Calculated properties

BaF2 (111) surface, reaction Ba(OCH3)* + F* + CH3OH(g) → Ba(OCH3)2* + HF(g) at a top Ba atom (originally bonded to 7 F), 1.48 nm² cell / HSE06-D3(BJ)//r2SCAN+rVV10 (remark: not checked against measurements) / energy of reaction for ligand uptake 0.81 eV
clean rutile TiO2 (110) surface, ordered monolayer of the amine C18H39N (R-NH2 → RNH2*, R = octadecyl), 2.61 molecules per nm², 1 per cell / rev-vdW-DF2 (remark: not checked against measurements; sensitive to the slab's thickness) / energy change per molecule on reaction of the gas with the uncoated surface (negative if energy is released) -2.81 eV / area-normalized reaction energy with respect to the uncoated substrate and the vapor (negative values favorable) -7.3 eV/nm²
cubic BAs (#216), Ca hopping between interstitial positions, path: the lowest for long-range travel, charge +2 / r2SCAN (remark: not checked against measurements) / migration energy E_m at ΔV/V_0 = -1.5% (hydrostatic) 2.351 eV / migration energy E_m at ΔV/V_0 = +1.5% (hydrostatic) 2.269 eV / lowest migration barrier over all orientations under -2% biaxial strain in the (001) plane 2.376 eV / lowest migration barrier over all orientations under +2% biaxial strain in the (001) plane 2.210 eV / migration energy at -1% strain under uniaxial stress along [110], most favorable orientation 2.229 eV / migration energy at +1% strain under uniaxial stress along [110], most favorable orientation 2.189 eV
ZB Al0.67Sc0.33N:Hf,C (4.17% of cations replaced by Hf, 4.17% of anions by C), stress-free, one quasi-random Al30Sc16Hf2C2N46 cell / r2SCAN+rVV10 (remark: not checked against measurements) / ΔE relative to wurtzite 127.1 meV per formula unit
Mo (#229), ordered Os-for-Mo substitution (1 per 16 Mo sites), neutral Mo15Os cell of symmetry Pm-3m, in tension along [100], other stresses relaxed / r2SCAN / spacing of the Mo-Mo neighbours stretched most by the load at 11.2% strain in tension 3.535 Å / spacing of the Mo-Mo neighbours stretched most by the load at 12.5% strain in tension 3.581 Å / spacing of the Mo-Mo neighbours stretched most by the load at 13.8% strain in tension 3.624 Å / spacing of the Mo-Mo neighbours stretched most by the load at 15% strain in tension 3.642 Å
hydrogen interstitial (H_i) in a-InGaZnO4 quenched at a rate of 270 K/ps, 168-atom sample no. 8 / r2SCAN + transition-state theory (remark: a learned potential made the glass; not checked against measurements) / D_H/D_D at 100 °C 1.8
Si-Si bond of the silicon cluster model SiF3-SiF3 undergoing oxidation by HO2⁻ in aqueous solution, 3 further explicit waters, etchant at 1 mol/L, multistep oxidation / LC-ωPBE-D3(BJ)/SMD//B3LYP-D4 (remark: this method missed its lab check) / Gibbs free energy of association of the separated reactants into the reactant complex at 25 °C 19.9 kJ/mol / ΔG of TS1 for Si-O bond formation at 25 °C with respect to the separate reactants 23.5 kJ/mol / Gibbs free energy at 25 °C of adduct intermediate Int1 referenced to the infinitely separated reactants -101.8 kJ/mol / G(TS2) − ΣG(isolated reactants) for the Si–O bond-forming step at 25 °C -86.6 kJ/mol / ΔG(IM2) relative to isolated reactants (adduct, T = 25 °C) -98.3 kJ/mol / Gibbs energy of the third transition state relative to the separated reactants (Si-O forms, Si-Si breaks, O-O breaks and 3 H transfers, 25 °C) -51.6 kJ/mol
Ir growth on Ir(211) by thermal ALD with (EtCp)Ir(chd)–O2–H2 cycles, doses: 10 Pa for 2 s then 100 Pa for 10 s then 100 Pa for 10 s, with 5 s purges, chd: 1,3-cyclohexadiene / a mean-field microkinetic model on RPBE//rev-vdW-DF2 (worse than guessing on published processes) (remark: this model missed its lab check; every site acts as a step edge in the model; the precursor already loosens a ligand as it lands; the model has no sink for the precursor's carbon, so any that stays limits growth; unlimited, CVD-like growth from an endless supply of gas) / net Ir GPC at 200 °C 4.3 atoms/nm²
interstitial H in amorphous In2O3 (in cells of 150 atoms), 150-atom sample no. 2, Fermi level at the conduction band minimum, against ½H2 / HSE06 (remark: a learned potential made the glass; the activation energy is too high, to judge by measurements on In-Ga-Zn oxides) / E_f + E_m (lowest formation energy, long-range migration barrier), q = +1 -0.40 eV
F/4H-SiC(11-20) at 22.4 F per nm², starting from the bare surface, removal of one surface atom as CF4(g), 1.07 nm² cell / RPBE//r2SCAN+rVV10 (remark: not checked against measurements; a rebuilt layer, which a real surface needn't reach; an upper bound) / lowest-energy removal cost among the sites examined, any ligands taken off the surface 6.96 eV
aqueous oxidation of the Ge-Ge bond of GeH3-GeH3 (a cluster model of germanium) by H2SO5, 3 further explicit waters, etchant at 1 mol/L, its parts already together, one-step oxidation / ωB97M-V/C-PCM//B3LYP-D4 (remark: this method missed its lab check) / Gibbs free energy of association of the separated reactants into the reactant complex at 25 °C 40.3 kJ/mol / Gibbs free energy of the product complex relative to the separated reactants at 25 °C -333.8 kJ/mol
chlorine-passivated Si(100)-2×1 surface with a single Cl on every dimer atom, surface Si atom (bonded to Cl and 2 Si, and to B of the adsorbate; 1.9 Å below the adsorbate-free surface's top heavy atom) beside reacted BH3 (inserted into a surface Si-Si bond), coverage 0.85 per nm² / r2SCAN on r2SCAN+rVV10 geometries (remark: other products may be lower) / initial-state Bader charge of Si (no core hole) 1.24 e / QTAIM charge of Si in the presence of the core hole, including the hole's charge -0.43 e
H3PO4-mediated aqueous cleavage of the Si-O bond of SiF-O at one corner of the Si6O9 triangular-prism cluster, on its lateral edge, with H at the remaining corners (SiO2 model), 3 further explicit waters, etchant at 1 mol/L, associative path / ωB97M-V/C-PCM//B3LYP-D4 (remark: this method missed its lab check; the vibrations don't confirm a saddle) / Gibbs free energy of the fourth transition state (Si-O bond cleavage) relative to the separated reactants at 25 °C 65.2 kJ/mol
GaEt3 adsorbed on Ge(100)-(2×1), with one OH and one H on each dimer, and every OH on the same side of the row, coverage 0.78 per nm², reacted: split into GaC4H11O (with OH from the surface, on O) and C2H5 (on Ge), 1 Ga-C bond opened / HSE06-D3//r2SCAN+rVV10 (remark: not checked against measurements; other products may be lower) / ΔE_ads, reactive, from the gas phase (exothermic < 0) -1.96 eV
gas-phase ion-pair formation e⁻ + WCl5(OtBu) → WCl5⁻ + OtBu⁺ (rearranged) + e⁻ / ωB97M-V//ωB97X-D3(BJ) (remark: not checked against measurements; far from the other functionals) / thermochemical threshold at 0 K 5.06 eV
ZrSi2 (#63), Pd-on-Zr substitution / r2SCAN (remark: not checked against measurements) / solution energy of Pd relative to bulk Pd and bulk Zr 2.60 eV